Q: What does HSE06 on r²SCAN geometries give for an O atom (bonded to 1 In and 2 Ga; 3.66 Å from the defect) at an O vacancy (charge 0; the missing O was bonded to 1 In, 1 Ga and 1 Zn; nearest metals Ga at 1.8 Å, In at 2.1 Å, Zn at 2.4 Å, Ga at 2.8 Å and Ga at 3.2 Å) in non-crystalline InGaZnO4 (remark: such values missed their lab check; a learned potential made the glass; it may ionize in a larger cell)?
A: The quadrupole coupling C_Q of ¹⁷O is 4.47 MHz.